Calculated properties

We ran HSE06 on YFe2O4 in C2/m and found that its max. abs. magnetic moment per Fe atom (within atomic spheres) is 3.87 Bohr magnetons and its max. abs. magnetic moment per O atom (within atomic spheres) is 0.21 Bohr magnetons.

We ran HSE06 on Bi$_{5}$FeTi$_{3}$O$_{15}$ in Cm and found that its max. abs. magnetic moment per Fe atom (within atomic spheres) is 3.92 Bohr magnetons and its max. abs. magnetic moment per O atom (within atomic spheres) is 0.11 Bohr magnetons.